{"compound": "CsLa2SbTe2", "space_group": "#164", "method": "r²SCAN+rVV10", "net magnetization [μB/atom]": 0.00}
{"compound": "Gd4Si3", "space_group": "#220", "method": "r²SCAN+rVV10", "remark": "the magnetic order is undecided", "net magnetization [μB/atom]": 0.00}
{"compound": "Zr20Sb12N3Te", "space_group": "#162", "method": "r²SCAN", "net magnetization [μB/atom]": 0.00}
{"compound": "Hf26N35", "space_group": "#12", "method": "r²SCAN", "net magnetization [μB/atom]": 0.00}